First-principles data

Task: estimate the r2SCAN+rVV10 result for a freestanding Hf₀.₅Zr₀.₅O₂ membrane with (110) faces and 4 cation layers, derived from the tetragonal P42/nmc polymorph (indexed on a 3.6 × 3.6 × 5.2 Å cell, Hf and Zr in alternate planes, in-plane lattice relaxed, with areas as cut, bare, held to its symmetry) (remark: the same calculation in HSE06 missed its lab check; keeps its phase only while its symmetry is held; the k-mesh can miss a band edge).
Answer: ionisation energy (from the bulk band edge, mean of both faces) 8.38 eV

Q: What does r2SCAN+rVV10 give for an M-phase (P21/c) ZrO₂ (1̄11) film with 5 layers of metal ions and vacuum on both sides (with 5 H2O taken up on each face per 44 Å² cell) (remark: not checked against measurements; some molecules are loosely bound and turn easily; sensitive to the arrangement of H; the k-mesh can miss a band edge)?
A: The ionisation energy (mean of both faces) is 5.75 eV, the electron affinity (mean of both faces) is 1.53 eV and the calculated band gap (counting any surface states) is 4.23 eV.

Task: estimate the one-shot HSE06 on r2SCAN+rVV10 orbitals and geometries result for a free-standing (111) film of 2 cation layers cut from polar orthorhombic (Pca21) HfO2 (polar axis c, with 4 H2O taken up on each face per 45 Å² cell) (remark: this method missed its lab check; some molecules are loosely bound and turn easily; sensitive to the arrangement of H; the k-mesh can miss a band edge).
Answer: ionisation energy (from the bulk band edge, polarization's positive face) 6.41 eV and ionisation energy (from the bulk band edge, polarization's negative face) 6.80 eV